According to r2SCAN shifted to the HSE06 gap, K3ReClF6 (space group P4/mbm, no. 127) has a refractive index n (λ → ∞) of 1.51, an optical dielectric constant of 2.29, an index of refraction at 589 nm of 1.52, a Δn(λ → ∞) of 0.015, a birefringence value (Δn) at λ = 589 nm of 0.015 and an Abbe number of 68.
According to r2SCAN shifted to the HSE06 gap, silver scandium hafnium selenide (Ag3Sc3HfSe8) (space group R-3m, no. 166) has a refractive index n (λ → ∞) of 2.88, an optical dielectric constant of 8.27, an index of refraction at 589 nm of 3.33, a Δn(λ → ∞) of 0.156, a birefringence value (Δn) at λ = 589 nm of 0.338 and a photon energy at which the direct absorption coefficient reaches 1 μm⁻¹ of 2.37 eV.
According to r2SCAN+rVV10 shifted to the HSE06 gap, Ba2GaTiSe5 (space group Cmc21) has a refractive index n (λ → ∞) of 2.50, an optical dielectric constant of 6.23, an index of refraction at 589 nm of 2.72, a Δn(λ → ∞) of 0.123, a birefringence value (Δn) at λ = 589 nm of 0.284 and a photon energy at which the direct absorption coefficient reaches 1 μm⁻¹ of 1.98 eV.
According to r2SCAN+U shifted to the HSE06 gap, potassium copper uranium chloride (K2CuUCl8) (space group P2/m, no. 10) has a refractive index n (λ → ∞) of 2.05, an optical dielectric constant of 4.22, an index of refraction at 589 nm of 1.48, a Δn(λ → ∞) of 0.960, a birefringence value (Δn) at λ = 589 nm of 0.963 and a photon energy at which the direct absorption coefficient reaches 1 μm⁻¹ of 1.19 eV.
According to r2SCAN+rVV10 shifted to the HSE06 gap, BaSrMgSbP (space group Cmc2_1, no. 36) has a refractive index n (λ → ∞) of 2.85, an optical dielectric constant of 8.13, an index of refraction at 589 nm of 3.39, a Δn(λ → ∞) of 0.052, a birefringence value (Δn) at λ = 589 nm of 0.438 and a photon energy at which the direct absorption coefficient reaches 1 μm⁻¹ of 1.38 eV.
According to r2SCAN shifted to the HSE06 gap + SOC, lithium zirconium iodide (Li2ZrI6) (space group R-3, no. 148) has a refractive index n (λ → ∞) of 2.28, an optical dielectric constant of 5.18, an index of refraction at 589 nm of 2.55, a Δn(λ → ∞) of 0.015, a birefringence value (Δn) at λ = 589 nm of 0.004 and a photon energy at which the direct absorption coefficient reaches 1 μm⁻¹ of 2.35 eV.
At the r2SCAN+U+rVV10 shifted to the HSE06 gap level, C12H18Fe3N4O18 (space group P-1, no. 2) shows a refractive index n (λ → ∞) of 1.82, an optical dielectric constant of 3.33, an index of refraction at 589 nm of 1.59, a Δn(λ → ∞) of 0.477, a birefringence value (Δn) at λ = 589 nm of 0.661 and a photon energy at which the direct absorption coefficient reaches 1 μm⁻¹ of 1.56 eV.
According to r2SCAN shifted to the HSE06 gap, rock-salt magnesium monosulfide has a refractive index n (λ → ∞) of 2.25, an optical dielectric constant of 5.05, an index of refraction at 589 nm of 2.32, an Abbe number of 24, a photon energy at which the direct absorption coefficient reaches 1 μm⁻¹ of 4.85 eV and a calculated E_onset − Eg of 1.05 eV. As measured, it has a refractive index of 2.271 (at 589 nm, 298 K) and an electronic permittivity of 5.11 (rock-salt).
At the r2SCAN shifted to the HSE06 gap + SOC level, BiPS4 (bismuth tetrathiophosphate) (space group P2_1/c, no. 14) shows a refractive index n (λ → ∞) of 2.75, an optical dielectric constant of 7.55, an index of refraction at 589 nm of 3.15, a Δn(λ → ∞) of 0.288, a birefringence value (Δn) at λ = 589 nm of 0.417 and a photon energy at which the direct absorption coefficient reaches 1 μm⁻¹ of 2.42 eV.
According to r2SCAN+rVV10 shifted to the HSE06 gap, ZrSnS3 (space group Pnma) has a refractive index n (λ → ∞) of 2.96, an optical dielectric constant of 8.74, an index of refraction at 589 nm of 3.45, a Δn(λ → ∞) of 0.058, a birefringence value (Δn) at λ = 589 nm of 0.091 and a photon energy at which the direct absorption coefficient reaches 1 μm⁻¹ of 1.86 eV.
According to r2SCAN+rVV10 shifted to the HSE06 gap, ZnInAsTe (space group R3m, no. 160) has a refractive index n (λ → ∞) of 3.08, an optical dielectric constant of 9.51, an index of refraction at 589 nm of 3.44, a Δn(λ → ∞) of 0.022, a birefringence value (Δn) at λ = 589 nm of 0.005 and a photon energy at which the direct absorption coefficient reaches 1 μm⁻¹ of 1.07 eV.
At the r2SCAN+U shifted to the HSE06 gap level, barium lanthanum molybdenum oxide (Ba2LaMoO6) (space group C2/m, no. 12) shows a refractive index n (λ → ∞) of 2.19, an optical dielectric constant of 4.78, an index of refraction at 589 nm of 2.27, a Δn(λ → ∞) of 0.063, a birefringence value (Δn) at λ = 589 nm of 0.077 and a photon energy at which the direct absorption coefficient reaches 1 μm⁻¹ of 3.11 eV.
According to r2SCAN+rVV10 shifted to the HSE06 gap, CsRbKBi intermetallic (space group F-43m, no. 216) has a refractive index n (λ → ∞) of 2.77, an optical dielectric constant of 7.65, an index of refraction at 589 nm of 3.38, a photon energy at which the direct absorption coefficient reaches 1 μm⁻¹ of 1.09 eV, a calculated E_onset − Eg of 0.05 eV and a photon energy at which the direct absorption coefficient reaches 10 μm⁻¹ of 1.75 eV.
At the r2SCAN+rVV10 shifted to the HSE06 gap level, C11H13BrN2O2 (space group P21) shows a refractive index n (λ → ∞) of 1.77, an optical dielectric constant of 3.12, an index of refraction at 589 nm of 1.81, a Δn(λ → ∞) of 0.233, a birefringence value (Δn) at λ = 589 nm of 0.271 and an Abbe number of 22.
At the r2SCAN+U shifted to the HSE06 gap level, lanthanum aluminum chromium oxide (La3Al2CrO9) (space group P-3m1, no. 164) shows a refractive index n (λ → ∞) of 2.10, an optical dielectric constant of 4.40, an index of refraction at 589 nm of 2.14, a Δn(λ → ∞) of 0.001, a birefringence value (Δn) at λ = 589 nm of 0.002 and an Abbe number of 38.
According to r2SCAN+rVV10 shifted to the HSE06 gap, GdDyS2Cl2 (space group Pmm2, no. 25) has a refractive index n (λ → ∞) of 2.11, an optical dielectric constant of 4.44, an index of refraction at 589 nm of 2.19, a Δn(λ → ∞) of 0.178, a birefringence value (Δn) at λ = 589 nm of 0.224 and an Abbe number of 18.
At the r2SCAN shifted to the HSE06 gap + SOC level, LiBiB2O5 (space group C2/c, no. 15) shows a refractive index n (λ → ∞) of 1.87, an optical dielectric constant of 3.48, an index of refraction at 589 nm of 1.91, a Δn(λ → ∞) of 0.127, a birefringence value (Δn) at λ = 589 nm of 0.144 and an Abbe number of 28.
According to r2SCAN+U shifted to the HSE06 gap, copper molybdenum fluoride (CuMoF6) (space group P-1, no. 2) has a refractive index n (λ → ∞) of 1.75, an optical dielectric constant of 3.08, an index of refraction at 589 nm of 1.99, a Δn(λ → ∞) of 0.136, a birefringence value (Δn) at λ = 589 nm of 0.466 and a photon energy at which the direct absorption coefficient reaches 1 μm⁻¹ of 2.25 eV.
According to r2SCAN+rVV10 shifted to the HSE06 gap, K4ZnP2S8 (space group P-1, no. 2) has a refractive index n (λ → ∞) of 2.03, an optical dielectric constant of 4.12, an index of refraction at 589 nm of 2.10, a Δn(λ → ∞) of 0.095, a birefringence value (Δn) at λ = 589 nm of 0.106 and an Abbe number of 20.
At the r2SCAN+rVV10 shifted to the HSE06 gap level, Sr4GeTeI2 (space group P2/m) shows a refractive index n (λ → ∞) of 2.69, an optical dielectric constant of 7.23, an index of refraction at 589 nm of 2.65, a Δn(λ → ∞) of 0.190, a birefringence value (Δn) at λ = 589 nm of 0.287 and a photon energy at which the direct absorption coefficient reaches 1 μm⁻¹ of 0.61 eV.
At the r2SCAN shifted to the HSE06 gap level, Ca2B6O11 (dicalcium hexaborate) (space group P2_1/c, no. 14) shows a refractive index n (λ → ∞) of 1.63, an optical dielectric constant of 2.67, an index of refraction at 589 nm of 1.65, a Δn(λ → ∞) of 0.053, a birefringence value (Δn) at λ = 589 nm of 0.055 and an Abbe number of 86.
At the r2SCAN shifted to the HSE06 gap level, melilite-type Na2LiBe2F7 shows a refractive index n (λ → ∞) of 1.32, an optical dielectric constant of 1.75, an index of refraction at 589 nm of 1.32, a Δn(λ → ∞) of 0.001, a birefringence value (Δn) at λ = 589 nm of 0.001 and an Abbe number of 130.
At the r2SCAN shifted to the HSE06 gap level, Sr3Ga2O5Cl2 (space group P2_12_12_1, no. 19) shows a refractive index n (λ → ∞) of 1.73, an optical dielectric constant of 3.00, an index of refraction at 589 nm of 1.76, a Δn(λ → ∞) of 0.004, a birefringence value (Δn) at λ = 589 nm of 0.004 and an Abbe number of 45.
According to r2SCAN shifted to the HSE06 gap + SOC, Pb9O4Br10 (space group P4/n, no. 85) has a refractive index n (λ → ∞) of 2.36, an optical dielectric constant of 5.55, an index of refraction at 589 nm of 2.51, a Δn(λ → ∞) of 0.071, a birefringence value (Δn) at λ = 589 nm of 0.102 and an Abbe number of 11.